Simulation summary

TbSF (space group P4/nmm, #129), substitutional Br on the S site (BrS), in the growth that favours it most by r2SCAN with HSE06 band edges → defect formation energy with E_F halfway between the VBM and CBM -0.86 eV
ZnTi(BO3)2 (space group P2_1/c, #14), substitutional Pr on the Zn site (PrZn) by HSE06 hybrid DFT (remark: further charges may be stable; 4f levels left out) → charge-state transition level (+/0) referenced to the VBM 3.47 eV, charge-state transition level (+/0) under the CBM 0.91 eV
ZnGaON (space group Pca21), (110) surface, ending in GaN over GaN, from the bulk band edges by HSE06 hybrid DFT → ionization potential (IP) 6.72 eV
Ga4AlSb5 (space group R3m), Sb vacancy, site 3a at 0 0 0.25 by r2SCAN+rVV10 with HSE06 band edges (remark: further charges may be stable) → zero-phonon line for electron capture in charge state -1 0.60 eV, relaxation energy for electron capture in charge state -1 0.77 eV
double perovskite strontium yttrium tantalate, O-site vacancy (VO), site 4e at 0.18 0.02 0.27 by r2SCAN with HSE06 band edges (remark: further charges may be stable) → charge-state transition level (2+/+) referenced to the VBM 3.50 eV, charge-state transition level (2+/+) under the CBM 1.97 eV, charge-state transition level (+/0) referenced to the VBM 4.45 eV, charge-state transition level (+/0) under the CBM 1.03 eV
Mg5CdS6 (space group C2/m, #12), substitutional Li on the Cd site (LiCd), in the growth that favours it most by r2SCAN with HSE06 band edges → ΔE_f(q = +1) with the Fermi energy at the VBM 0.62 eV, ΔE_f(q = -1) with the Fermi energy at the VBM 0.94 eV
β-potassium carbonate, O-site vacancy (VO), site 8f at 0.17 0.4 0.69 by r2SCAN with HSE06 band edges (remark: further charges may be stable) → number of singly occupied orbitals in the +2 charge state 0.00, number of singly occupied orbitals in the +1 charge state 1, number of singly occupied orbitals in the 0 charge state 0.00
Ba2CaMgAl2F14 (space group C2/c, #15), (001) facet, outermost layer F, subsurface F and BaAlF, from the bulk band edges by HSE06 hybrid DFT → electron affinity 0.42 eV